r2SCAN predicts that Th3AsN3 (space group C2/m) has a formation energy of -1.86 eV per atom.

r2SCAN predicts that LaAlI6 (space group No. 2) has a formation energy of -1.27 eV per atom.

r2SCAN+rVV10 predicts that MgCdHfO4 (space group No. 91) has a volume of 12.7 Å³ per atom.

r2SCAN predicts that NbRuSi2 (space group Pbam) has a formation energy of -0.65 eV per atom.

r2SCAN+rVV10 predicts that the (121) face of Ba40MoCBi15O15 (space group No. 8) (remark: perhaps lowered by a distortion) has a surface energy of 0.47 J/m².

r2SCAN predicts that the (107) surface of CoPt2Al2 (space group I4/mmm) has a surface energy of 1.83 J/m².

In the lab, CaHfO3 (Pnma) shows a formation enthalpy of -425.1 kcal/mol, or -3.687 eV/atom (298 K). r2SCAN predicts that orthorhombic CaHfO3 (space group No. 62) (no spin) has a formation energy of -3.65 eV per atom.

r2SCAN gives LuReC2 (space group No. 194) a calculated band gap of 0.00 eV.

r2SCAN gives Ti5S8 (space group No. 12) a density of 3.49 g/cm³, an energy above competing phases of 2 meV/atom, a cohesive energy of 5.23 eV/atom and a states at Fermi level of 0.39 per eV per atom.

r2SCAN gives the (110) face of TiSi2O6 (space group No. 60) an ionization potential of 7.89 eV.

r2SCAN+rVV10 gives InGaTe2 (space group Pnma) a shear modulus of 15 GPa and a Young's modulus of 37 GPa.

the study of a defect (r2SCAN+rVV10, against HSE06's band edges) gives H in an interstitial position (H_i) in CuHg3Be3AlTe8 (space group No. 81) a defect's formation energy in mid-gap, under the growth that favours it of 1.97 eV.

r2SCAN predicts that MgWO4·H2O (space group C2/c) has a volume of 12.1 Å³ per atom.

r2SCAN gives LuMgAlSiO6 (space group Pc) a shear modulus of 140 GPa and a Young's modulus of 350 GPa.

HSE06 predicts that ordered CdTe0.5Se0.5 (space group No. 115) has a calculated band gap of 1.36 eV.

r2SCAN+rVV10 predicts that Li2Mg3BeIn2Te8 (space group No. 81) has a bulk modulus of 35 GPa.